First-principles data

Crystal; System; Method; Remark; Minimum segregation energy over all sites, relative to a substitutional site in bulk Cu (negative if bound) [eV]
Cl-doped Σ7 (321)[-111] symmetric tilt grain boundary in fcc Cu; areal solute density 1/0.96 nm⁻²; DFT (PBEsol); the same calculation in r2SCAN missed its lab check; -0.93